ZrIrGa5 (P4/mmm, #123), neutral iridium-on-gallium antisite defect (IrGa) (11-fold site), pure-element reservoirs, 28-atom supercell by PET-OMat-S (machine-learned potential) => formation energy E_f 0.3 eV
Ba2SeTe (P4/mmm, #123), (110) surface plane, 13.5-Å-thick slab by PET-OMat-S (machine-learned potential) => surface formation energy 0.2 J/m^2
Y3Sc3In2N8 (Pm, #6), neutral indium-site vacancy (VIn) (site 2 of 2), pure-element reservoirs, 32-atom supercell by r2SCAN meta-GGA => formation energy E_f 5.6 eV
BaAu3Si (P2_1/m, #11), lead-for-silicon substitution (PbSi), 1/6 substitution by HSE06 hybrid DFT => DOS within ~0.4 eV of EF 0.306 states/eV per atom